Formula; Space group; System; Method; Remark; Result
Sc4Si3; I-43d; C_Si center, 1-in-12 replacement; r2SCAN meta-GGA; -; average DOS within approximately ±0.4 eV of the Fermi level 0.428 states/eV per atom
Al8AsP3Sb4; R-3m; -; HSE06 hybrid DFT; -; average DOS within approximately ±0.4 eV of the Fermi level 0.300 states/eV per atom
Co3GaAl3; R-3m; Ga_Co⁰ center, 28-atom simulation cell; HSE06 hybrid DFT; -; "average DOS within approximately ±0.4 eV of the Fermi level 0.262 states/eV per atom; spin polarization near the Fermi level 12.53 %; net magnetic moment of the simulation cell (spin only) 7.057 μ_B; maximum spin magnetic moment on a single atom 1.033 μ_B"
SrCu2Si2; I4/mmm; Li_Cu center, 1-in-10 replacement; r2SCAN meta-GGA; -; average DOS within approximately ±0.4 eV of the Fermi level 0.321 states/eV per atom
VPd6Au2; C2/m; -; HSE06 hybrid DFT; -; "average DOS within approximately ±0.4 eV of the Fermi level 0.424 states/eV per atom; spin polarization near the Fermi level 4.55 %; maximum spin magnetic moment on a single atom 1.881 μ_B"
TaW3S7Te; P1; neutral S vacancy (site 5 of 7), 24-atom cell; rVV10; doubtful: it relaxed to a cell whose proportions differ from the given one's by over 8%; average DOS within approximately ±0.4 eV of the Fermi level 0.321 states/eV per atom
Sn3Ge13; Cm; v_Sn⁰ center (site 3 of 3), 48-atom simulation cell; r2SCAN meta-GGA; doubtful: a label or description may not fit the structure that was computed; average DOS within approximately ±0.4 eV of the Fermi level 0.137 states/eV per atom
Ca3Ag8Ga; Cm; v_Ag⁰ center (site 2 of 4), 36-atom simulation cell; r²SCAN+SOC; -; average DOS within approximately ±0.4 eV of the Fermi level 0.396 states/eV per atom
HfTi5NbN7; Imm2; Mo_Ti center (site 5 of 5), Mo doping level: 20%; r²SCAN+SOC; -; average DOS within approximately ±0.4 eV of the Fermi level 0.395 states/eV per atom
LaY2Fe9; R-3m; v_Fe⁰ center (site 1 of 3), 36-atom simulation cell; HSE06 hybrid DFT; -; "average DOS within approximately ±0.4 eV of the Fermi level 0.549 states/eV per atom; spin polarization near the Fermi level -48.53 %; net magnetic moment of the simulation cell (spin only) 58.63 μ_B; maximum spin magnetic moment on a single atom 2.905 μ_B"
B2 CoGa; Pm-3m; -; N12; -; average DOS within approximately ±0.4 eV of the Fermi level 0.619 states/eV per atom
ZrTiF6; R-3m; Sc_Zr center, 1-in-4 replacement; r2SCAN meta-GGA; -; "average DOS within approximately ±0.4 eV of the Fermi level 0.295 states/eV per atom; net magnetic moment of the simulation cell (spin only) 0.000 μ_B; maximum spin magnetic moment on a single atom 1.387 μ_B"
Ru6CoRhAl8; Cmmm; -; DFT (PBEsol); doubtful; average DOS within approximately ±0.4 eV of the Fermi level 0.645 states/eV per atom
Sr7Ag3; P63mc; -; DFT-LDA; -; average DOS within approximately ±0.4 eV of the Fermi level 0.877 states/eV per atom
Mg7AlPt4; C2; middle pair; DFT (PBEsol); -; average DOS within approximately ±0.4 eV of the Fermi level 0.336 states/eV per atom
cubic CoSe2; Pa-3; -; DFT-LDA; -; average DOS within approximately ±0.4 eV of the Fermi level 0.733 states/eV per atom
Pd3Au2SnAs2; Cm; -; rev-vdW-DF2; -; average DOS within approximately ±0.4 eV of the Fermi level 0.401 states/eV per atom
MgIn9Ga2; P4/mmm; Zn_Ga center, 1-in-4 replacement; HSE06 hybrid DFT; -; average DOS within approximately ±0.4 eV of the Fermi level 0.372 states/eV per atom
CmO2; Fm-3m; -; HSE06 hybrid DFT; doubtful; "average DOS within approximately ±0.4 eV of the Fermi level 0.257 states/eV per atom; spin polarization near the Fermi level 100 %"
YRhInGa4; P4/mmm; Cu substituting for Ga, 1 in 16; HSE06 hybrid DFT; -; average DOS within approximately ±0.4 eV of the Fermi level 0.249 states/eV per atom
ScHfIr2; P4/mmm; Ta_Sc center, 1-in-8 replacement; r²SCAN-L; doubtful; average DOS within approximately ±0.4 eV of the Fermi level 0.663 states/eV per atom
hexagonal Ti5Si3; -; Sb_Si center, 1-in-18 replacement; DFT-LDA; -; average DOS within approximately ±0.4 eV of the Fermi level 0.748 states/eV per atom
MgPt5P; P4/mmm; Cl substituting for P, 1 in 4; AM05; -; average DOS within approximately ±0.4 eV of the Fermi level 0.457 states/eV per atom
ZrTiFe2; P4/mmm; v_Ti⁰ center, 32-atom simulation cell; r2SCAN meta-GGA; doubtful: the average over energy may be far from the value at the Fermi level itself, and can even change the other way; average DOS within approximately ±0.4 eV of the Fermi level 0.460 states/eV per atom